Relaxed structures from a DFT study of interstitial H near the interface of Si3N4 on the polar faces of Al0.25Ga0.75N

They can include metastable forms and reference structures, such as a clean host or a free molecule. Learned potentials proposed many of the starting structures, and made any amorphous part.

A periodic cell (Al20Ga55H22N146Si50, charge -1), relaxed in r2SCAN:
293
Lattice="11.4786 0 0 -0.4415 11.4701 0 -0.3003 -0.2072 23.7841" pbc="T T T"
H 7.215 10.338 0.013
N 10.318 0.956 0.264
N 0.048 6.603 0.538
N 9.132 4.503 0.653
N 7.074 2.019 0.848
N 3.862 2.714 0.837
N 0.82 3.533 0.813
N 6.08 5.039 0.771
N 10.596 9.617 0.838
N 4.32 11.097 0.785
N 8.297 7.407 0.926
N 5.245 8.052 0.921
N 2.134 8.903 0.852
N 1.629 0.439 1.006
N 3.108 5.815 0.955
N 7.463 10.431 0.989
Al 9.274 10.924 1.236
Al 0.312 1.694 1.345
Ga 10.155 7.815 1.335
Ga 6.572 0.314 1.439
Ga 8.821 2.578 1.363
Ga 5.719 3.195 1.417
Ga 2.595 4.098 1.448
Ga 10.927 4.775 1.409
Ga 7.818 5.615 1.444
Ga 1.781 7.044 1.37
Al 0.844 10.197 1.427
Ga 3.355 0.906 1.456
Al 4.763 6.28 1.457
Ga 6.985 8.656 1.549
Ga 3.905 9.346 1.501
H 10.37 2.76 1.808
N 9.224 10.944 3.197
N 0.361 1.725 3.313
N 10.947 4.836 3.331
N 10.096 7.834 3.302
N 0.86 10.065 3.34
N 6.514 0.206 3.389
N 3.494 0.955 3.406
N 8.692 2.514 3.422
N 5.635 3.329 3.379
N 2.561 4.055 3.406
N 7.81 5.557 3.375
N 4.818 6.333 3.383
N 1.726 7.106 3.376
N 3.889 9.318 3.429
N 6.942 8.623 3.46
Ga 1.681 0.438 3.918
Ga 10.074 1.253 3.947
Al 3.032 5.824 3.921
Ga 10.536 9.653 3.914
Ga 6.942 2.01 3.995
Ga 3.883 2.758 3.996
Ga 0.788 3.5 3.963
Ga 9.179 4.286 3.985
Al 6.078 5.058 3.983
Ga -0.042 6.596 3.991
Ga 8.325 7.346 3.978
Al 5.211 8.082 4.017
Al 2.129 8.847 3.999
Ga 7.46 10.448 3.962
Ga 4.338 11.138 4.042
N 1.69 0.452 5.908
N 10.086 1.22 5.917
N 3.879 2.75 5.945
N 0.763 3.541 5.931
N 9.24 4.31 5.939
N 6.096 5.041 5.873
N 2.99 5.84 5.855
N 8.325 7.361 5.92
N 5.184 8.128 5.901
N 2.157 8.845 5.906
N 10.525 9.649 5.879
N 7.415 10.458 5.926
N 6.949 1.951 5.963
N -0.038 6.554 5.951
N 4.359 11.121 6
Ga 8.745 2.495 6.51
Ga 2.554 4.048 6.526
Al 10.974 4.8 6.531
Ga 7.861 5.561 6.51
Ga 4.763 6.318 6.519
Al 1.712 7.09 6.492
Ga 10.106 7.872 6.528
Ga 6.97 8.646 6.503
Al 3.883 9.361 6.528
Ga 0.822 10.14 6.546
Ga 9.204 10.913 6.547
Al 6.533 0.203 6.551
Ga 3.444 0.959 6.568
Ga 0.377 1.73 6.556
Ga 5.646 3.262 6.555
N 10.986 4.787 8.431
N 7.815 5.554 8.447
N 1.719 7.091 8.386
N 3.914 9.324 8.421
N 6.527 0.205 8.455
N 3.416 0.998 8.538
N 0.411 1.696 8.538
N 8.748 2.498 8.464
N 5.618 3.285 8.514
N 2.602 4.004 8.493
N 4.819 6.313 8.483
N 10.1 7.908 8.476
N 6.938 8.623 8.453
N 0.839 10.186 8.528
N 9.205 10.908 8.504
Ga 9.19 4.308 9.028
Ga -0.046 6.6 9.027
Ga 8.308 7.359 9.016
Al 5.215 8.087 9.031
Ga 10.08 1.232 9.109
Ga 6.972 1.994 9.093
Al 3.887 2.753 9.111
Ga 0.834 3.512 9.136
Al 6.097 5.032 9.059
Ga 3.013 5.811 9.092
Ga 2.145 8.852 9.113
Ga 7.422 10.402 9.09
Ga 4.299 11.129 9.073
Al 1.71 0.449 9.171
Ga 10.553 9.688 9.191
N 8.339 7.379 10.927
N 5.206 8.085 10.919
N 3.894 2.761 11.012
N 9.187 4.311 10.955
N 6.122 5 10.953
N 2.959 5.839 11.041
N -0.022 6.64 10.952
N 4.255 11.045 11.015
N 1.681 0.45 11.101
N 10.062 1.292 11.057
N 7.032 1.977 11.069
N 0.812 3.492 11.14
N 2.174 8.801 11.083
N 7.426 10.407 11.053
N 10.554 9.752 11.214
Ga 10.96 4.864 11.525
Ga 6.459 0.164 11.591
Al 8.779 2.576 11.577
Ga 5.663 3.226 11.632
Ga 7.856 5.618 11.584
Ga 4.776 6.271 11.558
Ga 10.094 7.898 11.603
Ga 6.978 8.593 11.565
Al 3.922 9.264 11.609
Ga 3.469 0.965 11.717
Al 0.344 1.703 11.656
Al 1.664 7.068 11.677
Ga 2.597 4.055 11.786
Ga 9.127 11.022 11.758
Ga 0.939 10.113 11.869
H 0.219 1.506 13.233
H 3.722 1.122 13.295
N 6.091 0.006 13.423
N 8.936 2.944 13.383
N 10.788 5.199 13.452
N 8.069 5.769 13.5
N 5.003 6.11 13.455
N 1.39 7.148 13.549
N 9.988 7.815 13.496
N 6.976 8.28 13.451
N 4.055 8.691 13.557
N 5.574 3.141 13.727
N 2.951 4.277 13.657
N 9.019 -0.006 13.803
N 1.576 9.827 13.811
H 6.547 3.391 13.94
H -0.021 4.532 13.87
Si 9.143 4.563 13.934
Si 8.391 7.414 14.008
Si 5.486 7.618 14.044
H 4.256 9.625 13.951
Si -0.218 6.838 14.116
Si 4.554 4.656 14.211
H 0.445 2.65 14.288
Si 2.38 8.339 14.316
Si 5.602 1.341 14.448
H 9.321 10.97 14.354
Si 6.954 11.182 14.485
Si 8.837 1.719 14.562
N 0.551 3.388 14.998
N 7.259 1.384 15.143
Si 2.172 3.898 15.119
Si 0.899 10.603 15.103
N 1.529 0.805 15.365
N 10.673 10.647 15.517
N 9.197 4.316 15.601
N 3.371 2.738 15.703
N 8.461 7.856 15.713
N 4.657 0.463 15.769
N 10.097 1.835 15.756
N 5.685 7.655 15.754
N 6.586 10.175 15.787
N 4.71 4.837 15.941
N -0.386 6.789 15.865
Si 10.615 3.455 16.022
N 2.804 8.043 16.004
Si -0.099 0.807 16.125
Si 3.023 1.177 16.138
H 9.042 5.109 16.209
N 1.949 5.253 16.244
Si 7.033 8.587 16.297
Si 9.805 7.583 16.748
Si 4.367 7.928 16.748
N 1.285 10.022 16.743
Si 4.541 3.346 16.835
Si 5.267 10.864 16.781
H 6.429 2.069 16.926
Si 0.498 5.75 17.004
Si 3.443 5.395 17.051
Si -0.368 10.2 17.142
N 4.239 9.575 17.381
N 11.073 4.21 17.459
Si 2.504 9.164 17.453
N 5.7 2.37 17.578
H 6.81 6.051 17.691
N -0.143 0.319 17.843
N 2.594 1.353 17.783
N 10.304 8.914 17.781
N 9.397 6.432 17.938
N 4.054 6.701 17.948
N 6.846 0.122 18.029
N 3.495 4.005 18.047
N 7.077 8.765 18.006
H 2.04 0.617 18.193
N 0.605 6.745 18.438
H 8.735 2.142 18.464
Si 7.926 5.996 18.65
Si 7.368 10.36 18.735
Si 2.677 2.732 18.789
N 9.632 2.207 18.939
Si 10.052 3.886 18.897
Si 5.907 1.28 19.011
N 8.348 4.429 19.188
Si 10.567 6.51 19.225
N 2.106 8.847 19.186
Si 10.358 0.693 19.259
N 8.98 10.671 19.326
Si 10.11 9.3 19.486
Si 6.498 8.124 19.574
Si 4.271 6.275 19.674
N 4.979 -0.067 19.81
N 1.306 3.031 19.809
Si 1.602 7.267 19.796
N 10.925 4.971 19.92
N 3.827 2.296 19.964
N 5.42 4.901 20.008
N 2.564 5.86 20.121
N 7.5 6.866 20.101
N 4.889 7.919 20.123
N 6.404 2.476 20.233
N 9.9 7.776 20.16
N 6.633 9.75 20.169
Si 7.109 4.05 20.294
N 2.147 0.318 20.351
N -0.03 9.893 20.441
Si 1.715 10.065 20.433
Si 1.121 4.65 20.463
Si 4.895 3.371 20.614
Si 3.776 0.738 20.652
Si 4.777 9.733 20.662
N 10.99 0.946 20.942
Si 1.125 1.595 20.891
H -0.389 10.72 20.94
Si 8.702 7.383 21.324
N 0.704 7.365 21.409
H 0.159 8.227 21.37
N 3.132 9.879 21.53
Si 7.258 10.109 21.767
N 8.339 0.297 21.903
H 7.526 0.912 21.986
N 7.341 4.333 22.023
N 0.774 4.823 22.167
N 9.552 6.037 22.197
N 8.212 8.763 22.165
N 4.081 0.943 22.327
N 4.506 3.647 22.266
N 5.523 10.139 22.259
Si 9.811 1.195 22.369
N 1.677 2.288 22.375
N 10.105 3.02 22.405
H 5.46 6.141 22.392
Si -0.161 6.233 22.509
Si 8.953 4.41 22.69
Si 5.762 4.754 22.802
Si 4.052 10.831 22.82
Si 3.424 2.409 22.902
Si 0.374 3.341 22.891
H 1.903 8.68 23.614
H 10.27 9.414 23.598
H 7.945 7.357 23.698
H 4.975 7.903 23.684

A periodic cell (Al20Ga55H22N146Si50, charge -1), relaxed in r2SCAN:
293
Lattice="11.4786 0 0 -0.4415 11.4701 0 -0.3003 -0.2072 23.7841" pbc="T T T"
H 7.597 10.305 0.037
N 10.156 1.237 0.372
N 0.051 6.596 0.547
N 9.178 4.406 0.674
N 10.561 9.581 0.727
N 1.755 0.426 0.822
N 6.995 1.977 0.784
N 3.85 2.73 0.835
N 0.748 3.475 0.846
N 6.092 5.024 0.771
N 4.352 11.071 0.779
N 8.299 7.354 0.928
N 5.256 8.05 0.92
N 2.106 8.917 0.869
N 3.1 5.804 0.963
N 7.584 10.432 1.039
Ga 8.758 2.482 1.203
Ga 10.147 7.825 1.328
Ga 6.603 0.246 1.393
Ga 3.409 0.893 1.427
Al 0.386 1.522 1.367
Ga 5.697 3.181 1.398
Ga 10.966 4.833 1.401
Ga 7.839 5.56 1.449
Ga 1.791 7.061 1.374
Al 0.765 10.262 1.399
Al 9.421 10.988 1.398
Ga 2.565 4.084 1.454
Al 4.767 6.272 1.452
Ga 7.013 8.656 1.54
Ga 3.891 9.334 1.494
H 11.323 0.006 2.014
N 8.81 2.494 3.239
N 0.388 1.781 3.312
N 10.972 4.84 3.317
N 10.107 7.836 3.297
N 0.868 10.074 3.337
N 9.173 10.899 3.343
N 6.532 0.19 3.358
N 3.5 0.952 3.384
N 5.675 3.311 3.361
N 2.59 4.057 3.409
N 7.833 5.533 3.374
N 4.831 6.32 3.377
N 1.739 7.107 3.38
N 3.901 9.314 3.425
N 6.943 8.596 3.455
Ga 1.69 0.444 3.923
Ga 10.121 1.216 3.945
Ga 7.015 1.993 3.911
Ga 9.213 4.265 3.942
Al 3.047 5.825 3.916
Ga 10.549 9.65 3.943
Ga 3.91 2.748 3.982
Ga 0.82 3.522 3.973
Al 6.094 5.047 3.972
Ga -0.031 6.605 3.988
Ga 8.336 7.337 3.972
Al 5.218 8.07 4.009
Al 2.138 8.856 3.989
Ga 7.435 10.413 4
Ga 4.351 11.14 4.022
N 1.7 0.454 5.905
N 10.103 1.223 5.912
N 6.993 1.946 5.899
N 3.9 2.745 5.933
N 0.783 3.546 5.938
N 9.257 4.29 5.902
N 6.111 5.035 5.862
N 3.003 5.838 5.852
N -0.028 6.551 5.948
N 8.338 7.352 5.917
N 5.192 8.12 5.896
N 2.168 8.846 5.902
N 10.543 9.64 5.904
N 7.408 10.441 5.957
N 4.372 11.124 5.986
Al 6.545 0.207 6.538
Ga 8.765 2.49 6.51
Ga 5.676 3.248 6.526
Ga 2.576 4.047 6.523
Al 10.986 4.796 6.523
Ga 7.88 5.548 6.492
Ga 4.776 6.312 6.514
Al 1.724 7.09 6.487
Ga 10.116 7.865 6.534
Ga 6.975 8.63 6.511
Al 3.896 9.36 6.519
Ga 9.21 10.908 6.537
Ga 3.458 0.958 6.561
Ga 0.391 1.735 6.557
Ga 0.837 10.139 6.55
N 6.535 0.212 8.445
N 10.992 4.785 8.424
N 7.829 5.546 8.434
N 1.728 7.09 8.383
N 3.924 9.324 8.415
N 3.425 0.997 8.531
N 0.421 1.695 8.537
N 8.758 2.496 8.46
N 5.634 3.278 8.492
N 2.615 4.001 8.49
N 4.829 6.309 8.479
N 10.107 7.902 8.481
N 6.945 8.615 8.459
N 0.85 10.186 8.531
N 9.213 10.908 8.5
Ga 9.2 4.305 9.028
Al 6.109 5.026 9.047
Ga -0.037 6.597 9.027
Ga 8.316 7.351 9.016
Al 5.222 8.084 9.03
Ga 10.089 1.229 9.107
Ga 6.982 1.994 9.093
Al 3.901 2.751 9.102
Ga 0.844 3.511 9.13
Ga 3.023 5.809 9.089
Ga 2.155 8.852 9.111
Ga 7.428 10.402 9.08
Ga 4.309 11.129 9.066
Al 1.72 0.449 9.17
Ga 10.561 9.687 9.186
N 6.129 4.997 10.944
N 8.343 7.375 10.927
N 5.209 8.082 10.919
N 3.903 2.76 11.005
N 9.194 4.308 10.955
N 2.965 5.837 11.039
N -0.016 6.637 10.952
N 7.43 10.406 11.048
N 4.261 11.044 11.01
N 1.688 0.45 11.1
N 10.069 1.291 11.057
N 7.039 1.976 11.068
N 0.818 3.491 11.136
N 2.179 8.801 11.083
N 10.559 9.75 11.212
Ga 10.967 4.862 11.527
Ga 6.464 0.162 11.59
Al 8.786 2.574 11.579
Ga 5.67 3.226 11.631
Ga 7.86 5.615 11.583
Ga 4.783 6.268 11.555
Ga 10.098 7.896 11.602
Ga 6.982 8.591 11.561
Al 3.927 9.263 11.607
Ga 3.477 0.964 11.712
Al 0.352 1.703 11.654
Al 1.669 7.066 11.677
Ga 2.603 4.053 11.782
Ga 9.13 11.02 11.753
Ga 0.943 10.113 11.868
H 0.227 1.509 13.232
H 3.728 1.125 13.291
N 6.09 0.006 13.422
N 8.939 2.943 13.386
N 6.975 8.279 13.45
N 10.789 5.199 13.455
N 8.07 5.767 13.5
N 5.004 6.108 13.454
N 1.39 7.149 13.55
N 9.988 7.814 13.496
N 4.054 8.691 13.557
N 5.571 3.141 13.728
N 2.947 4.275 13.657
N 9.018 -0.005 13.805
N 1.571 9.829 13.816
H 6.544 3.392 13.945
H -0.021 4.532 13.874
Si 9.144 4.563 13.936
Si 8.391 7.413 14.007
Si 5.484 7.617 14.043
H 4.257 9.625 13.951
Si -0.218 6.839 14.118
Si 4.55 4.655 14.212
H 0.439 2.648 14.296
Si 2.378 8.342 14.318
Si 5.598 1.341 14.447
H 9.318 10.97 14.356
Si 6.952 11.183 14.486
Si 8.835 1.719 14.566
N 0.546 3.387 15.004
N 7.255 1.385 15.143
Si 2.167 3.899 15.12
Si 0.892 10.603 15.109
N 1.521 0.805 15.374
N 10.666 10.647 15.53
N 9.196 4.318 15.604
N 3.364 2.739 15.706
N 8.459 7.856 15.713
N 4.652 0.463 15.769
N 10.091 1.835 15.767
N 5.682 7.655 15.754
N 6.582 10.176 15.787
N 4.702 4.837 15.943
N -0.389 6.792 15.869
Si 10.611 3.456 16.031
N 2.8 8.045 16.006
Si -0.105 0.807 16.136
Si 3.017 1.178 16.143
H 9.037 5.111 16.211
N 1.943 5.254 16.245
Si 7.029 8.587 16.296
Si 4.364 7.928 16.749
N 1.279 10.022 16.75
Si 4.532 3.347 16.839
Si 9.8 7.584 16.752
Si 5.262 10.865 16.781
H 6.42 2.07 16.926
Si 0.493 5.752 17.009
Si 3.435 5.396 17.054
Si -0.372 10.2 17.153
N 4.237 9.575 17.384
N 11.068 4.211 17.469
Si 2.5 9.163 17.458
N 5.691 2.37 17.579
H 6.81 6.045 17.69
N 2.587 1.355 17.788
N 10.294 8.917 17.791
N -0.151 0.317 17.858
N 9.394 6.434 17.943
N 6.844 0.124 18.028
N 4.047 6.702 17.951
N 7.076 8.766 18.006
N 3.485 4.005 18.051
H 2.039 0.616 18.201
N 0.601 6.749 18.442
H 8.736 2.143 18.493
Si 7.923 5.994 18.652
Si 7.362 10.362 18.734
Si 2.663 2.735 18.796
Si 10.056 3.887 18.912
Si 5.905 1.281 19.012
N 9.635 2.207 18.963
N 8.349 4.43 19.197
Si 10.563 6.514 19.231
N 2.097 8.85 19.191
Si 10.354 0.689 19.277
N 8.97 10.673 19.347
Si 10.101 9.3 19.496
Si 6.491 8.127 19.575
Si 4.267 6.278 19.678
N 4.965 -0.058 19.803
N 1.286 3.03 19.814
Si 1.598 7.268 19.802
N 10.924 4.98 19.933
N 3.807 2.305 19.977
N 5.418 4.906 20.012
N 2.559 5.86 20.13
N 7.492 6.865 20.101
N 4.883 7.922 20.122
N 6.393 2.482 20.228
N 9.892 7.775 20.169
N 6.623 9.756 20.163
Si 7.105 4.049 20.299
N 2.133 0.324 20.361
N -0.038 9.894 20.448
Si 1.707 10.069 20.439
Si 1.115 4.649 20.48
Si 4.887 3.375 20.614
Si 3.766 0.744 20.656
Si 4.767 9.74 20.656
Si 1.115 1.6 20.909
N 10.974 0.943 20.983
H -0.4 10.705 20.968
Si 8.688 7.384 21.328
N 0.698 7.366 21.415
H 0.157 8.23 21.38
N 3.126 9.883 21.526
Si 7.232 10.11 21.766
N 8.33 0.303 21.948
N 7.346 4.329 22.034
N 0.772 4.824 22.19
N 9.543 6.046 22.219
N 8.186 8.762 22.159
N 5.514 10.146 22.249
H 7.526 0.847 22.284
N 4.077 0.945 22.329
N 10.105 3.064 22.336
N 4.505 3.65 22.267
Si 9.769 1.279 22.357
N 1.671 2.308 22.38
H 5.465 6.139 22.398
Si -0.162 6.237 22.517
Si 8.962 4.413 22.685
Si 5.762 4.75 22.805
Si 4.047 10.829 22.818
Si 3.417 2.412 22.903
Si 0.363 3.338 22.911
H 10.121 9.311 23.499
H 1.868 8.703 23.631
H 7.944 7.293 23.7
H 4.983 7.903 23.684

A periodic cell (Al20Ga55H22N146Si50, charge -1), relaxed in r2SCAN:
293
Lattice="11.4786 0 0 -0.4415 11.4701 0 -0.3003 -0.2072 23.7841" pbc="T T T"
Ga 9.906 8.13 0.035
H 7.233 10.411 0.044
N 10.175 1.2 0.5
N 0.018 6.582 0.501
N 9.155 4.413 0.683
N 6.967 1.991 0.802
N 3.81 2.717 0.842
N 0.729 3.527 0.843
N 6.073 5.039 0.776
N 8.19 7.375 0.754
N 4.277 11.079 0.786
N 5.207 8.062 0.927
N 2.07 8.915 0.868
N 1.582 0.402 0.969
N 3.063 5.834 0.979
N 7.44 10.452 1.031
N 10.452 9.617 1.116
Ga 8.72 2.523 1.261
Ga 3.312 0.89 1.442
Al 0.379 1.698 1.373
Ga 5.665 3.206 1.413
Ga 10.938 4.948 1.392
Ga 1.692 7.058 1.375
Al 9.217 10.996 1.389
Ga 6.5 0.298 1.458
Ga 2.547 4.116 1.456
Ga 7.846 5.607 1.459
Al 4.732 6.286 1.459
Ga 3.849 9.332 1.514
Al 0.764 10.173 1.468
Ga 6.97 8.649 1.551
H 10.291 9 1.953
N 0.33 1.786 3.291
N 8.76 2.555 3.27
N 10.939 4.882 3.316
N 9.178 10.999 3.306
N 6.49 0.235 3.399
N 3.461 0.979 3.39
N 5.637 3.348 3.369
N 2.55 4.077 3.41
N 7.801 5.588 3.377
N 4.798 6.353 3.382
N 1.697 7.14 3.384
N 3.863 9.342 3.439
N 0.833 10.115 3.387
N 10.049 7.928 3.454
N 6.915 8.644 3.456
Ga 1.654 0.473 3.94
Ga 6.973 2.043 3.944
Al 3.003 5.859 3.914
Ga 10.067 1.288 3.972
Ga 3.874 2.779 3.989
Ga 0.77 3.561 3.965
Ga 9.184 4.332 3.953
Al 6.068 5.088 3.976
Ga -0.107 6.684 3.974
Ga 8.333 7.395 3.993
Al 5.19 8.103 4.018
Al 2.098 8.877 4.016
Ga 10.507 9.683 4.016
Ga 7.423 10.46 3.995
Ga 4.306 11.164 4.045
N 1.675 0.493 5.917
N 10.074 1.266 5.927
N 6.966 1.982 5.918
N 3.875 2.773 5.937
N 0.753 3.57 5.93
N 9.229 4.33 5.912
N 6.084 5.064 5.866
N 2.977 5.866 5.853
N 5.166 8.154 5.903
N 2.141 8.875 5.923
N 7.394 10.479 5.95
N -0.049 6.577 5.968
N 8.288 7.383 5.955
N 10.518 9.706 5.965
N 4.343 11.152 6.001
Al 6.522 0.236 6.542
Ga 8.739 2.535 6.523
Ga 5.647 3.284 6.536
Ga 2.547 4.076 6.52
Al 10.963 4.832 6.525
Ga 7.849 5.585 6.506
Ga 4.75 6.342 6.515
Al 1.693 7.113 6.494
Ga 10.088 7.896 6.518
Ga 6.949 8.664 6.522
Al 3.869 9.385 6.532
Ga 3.433 0.99 6.572
Ga 0.366 1.768 6.571
Ga 0.817 10.176 6.575
Ga 9.182 10.954 6.57
N 6.517 0.235 8.449
N 10.975 4.804 8.43
N 7.809 5.568 8.447
N 1.715 7.113 8.391
N 3.909 9.347 8.426
N 3.408 1.02 8.54
N 0.404 1.718 8.548
N 8.739 2.522 8.469
N 5.614 3.302 8.499
N 2.597 4.023 8.489
N 4.813 6.333 8.482
N 10.09 7.929 8.482
N 6.925 8.646 8.47
N 9.19 10.94 8.523
N 0.839 10.213 8.551
Ga 9.183 4.33 9.034
Ga -0.055 6.622 9.019
Ga 8.301 7.377 9.012
Al 5.206 8.106 9.036
Ga 10.073 1.258 9.119
Ga 6.964 2.017 9.095
Al 3.884 2.774 9.105
Ga 0.828 3.535 9.135
Al 6.092 5.05 9.053
Ga 3.007 5.831 9.088
Ga 2.141 8.872 9.117
Ga 7.409 10.427 9.094
Ga 4.292 11.151 9.071
Al 1.706 0.473 9.183
Ga 10.543 9.708 9.187
N 6.118 5.012 10.949
N -0.025 6.654 10.948
N 8.334 7.391 10.927
N 5.201 8.097 10.925
N 3.895 2.775 11.006
N 9.184 4.323 10.959
N 2.957 5.851 11.039
N 4.253 11.06 11.015
N 1.683 0.469 11.113
N 10.06 1.309 11.065
N 7.03 1.99 11.069
N 0.811 3.506 11.14
N 2.174 8.816 11.087
N 7.421 10.421 11.056
N 10.551 9.767 11.215
Ga 10.959 4.878 11.519
Ga 6.457 0.176 11.591
Al 8.776 2.589 11.58
Ga 5.663 3.239 11.63
Ga 7.852 5.631 11.582
Ga 4.773 6.282 11.557
Ga 10.091 7.912 11.595
Ga 6.976 8.606 11.563
Al 3.921 9.278 11.612
Ga 3.473 0.982 11.716
Al 0.342 1.72 11.66
Al 1.662 7.08 11.67
Ga 2.598 4.068 11.78
Ga 9.125 11.035 11.755
Ga 0.936 10.125 11.866
H 0.215 1.513 13.236
H 3.755 1.141 13.299
N 6.092 0 13.422
N 8.935 2.947 13.388
N 10.789 5.202 13.445
N 8.071 5.773 13.501
N 5.004 6.114 13.455
N 1.395 7.151 13.542
N 9.991 7.82 13.49
N 6.981 8.287 13.451
N 4.059 8.696 13.558
N 5.582 3.142 13.72
N 2.965 4.268 13.651
N 9.02 -0.002 13.802
N 1.578 9.831 13.81
H 6.557 3.385 13.935
H -0.018 4.536 13.86
Si 9.145 4.568 13.931
Si 8.396 7.417 14.003
Si 5.492 7.621 14.04
H 4.261 9.629 13.956
Si -0.215 6.84 14.101
Si 4.566 4.652 14.206
H 0.447 2.646 14.271
Si 2.385 8.341 14.311
Si 5.592 1.336 14.441
H 9.32 10.973 14.351
Si 6.957 11.183 14.482
Si 8.834 1.72 14.563
N 0.557 3.384 14.982
N 7.255 1.383 15.142
Si 2.183 3.882 15.106
Si 0.896 10.604 15.1
N 1.524 0.805 15.37
N 10.671 10.643 15.526
N 9.208 4.316 15.598
N 3.38 2.719 15.695
N 8.471 7.853 15.712
N 4.662 0.45 15.771
N 10.096 1.829 15.761
N -0.379 6.777 15.847
N 5.699 7.651 15.75
N 6.601 10.176 15.789
N 4.725 4.817 15.938
Si 10.624 3.448 16.009
N 2.813 8.041 15.999
Si -0.102 0.801 16.134
Si 3.024 1.163 16.141
H 9.067 5.111 16.208
N 1.968 5.239 16.227
Si 7.043 8.587 16.292
Si 9.818 7.57 16.738
Si 4.378 7.918 16.74
N 1.292 10.022 16.735
Si 4.552 3.323 16.829
Si 5.281 10.857 16.779
H 6.441 2.049 16.93
Si 3.457 5.373 17.046
Si 0.512 5.733 16.973
Si -0.358 10.19 17.144
N -0.388 4.188 17.449
Si 2.523 9.17 17.432
N 4.258 9.568 17.37
N 5.708 2.348 17.58
H 6.842 6.015 17.648
N 2.597 1.336 17.788
N 10.312 8.903 17.778
N -0.14 0.304 17.858
N 9.424 6.414 17.928
N 4.077 6.683 17.937
N 6.862 0.104 18.048
N 3.504 3.979 18.038
N 7.086 8.763 18.006
H 2.027 0.606 18.188
N 0.635 6.729 18.388
H 8.76 2.119 18.517
Si 7.949 5.959 18.616
Si 2.684 2.715 18.795
Si 7.384 10.347 18.754
Si 10.081 3.869 18.896
Si 5.916 1.265 19.02
N 9.663 2.189 18.98
N 8.368 4.405 19.188
Si 10.613 6.497 19.208
N 2.141 8.841 19.152
Si 10.38 0.669 19.289
N 8.994 10.654 19.363
Si 10.125 9.277 19.481
Si 6.502 8.106 19.553
Si 4.297 6.239 19.661
Si 1.671 7.229 19.712
N 4.997 -0.092 19.826
N 1.318 3.009 19.828
N 10.952 4.962 19.905
N 3.848 2.271 19.957
N 5.445 4.873 20.003
N 2.607 5.807 20.068
N 7.493 6.831 20.062
N 9.903 7.749 20.141
N 4.904 7.9 20.119
N 6.421 2.454 20.238
N 6.679 9.711 20.202
Si 7.123 4.028 20.294
N 2.152 0.302 20.374
N -0.008 9.873 20.412
Si 1.736 10.039 20.416
Si 1.138 4.645 20.477
Si 4.911 3.347 20.617
Si 3.786 0.719 20.658
Si 4.79 9.709 20.674
Si 1.135 1.585 20.922
N 10.997 0.917 21.01
H -0.371 10.662 20.962
N 0.794 7.316 21.246
H 0.274 8.188 21.228
Si 8.697 7.297 21.257
N 3.151 9.859 21.528
Si 7.278 10.053 21.807
N 8.389 0.232 22.041
N 7.336 4.3 22.037
N 0.763 4.851 22.165
N 9.522 5.98 22.172
N 8.238 8.668 22.201
N 4.074 0.931 22.337
N 4.504 3.634 22.265
N 5.539 10.118 22.279
H 7.581 0.775 22.372
Si 9.82 1.238 22.406
N 1.667 2.302 22.401
N 10.101 3.018 22.383
H 5.473 6.123 22.382
Si -0.153 6.347 22.484
Si 8.949 4.375 22.694
H 10.753 8.014 22.655
Si 5.759 4.736 22.811
Si 4.049 10.815 22.825
Si 3.414 2.405 22.908
Si 0.369 3.381 22.904
H 7.439 7.129 23.621
H 1.832 8.715 23.63
H 4.928 7.918 23.69
